At the r2SCAN meta-GGA level, Ti4GaSbN2 (space group P-6m2) shows a Vzz(Ga) of -15.7 ×10²¹ V/m², a gallium electric field gradient (EFG) asymmetry parameter of 0.00, a magnitude of the Ga quadrupole coupling constant of 64.9 MHz, a position of the highest-frequency peak in the gallium NQR spectrum of 32.4 MHz, a Vzz(Sb) of -21.0 ×10²¹ V/m² and an antimony electric field gradient (EFG) asymmetry parameter of 0.00.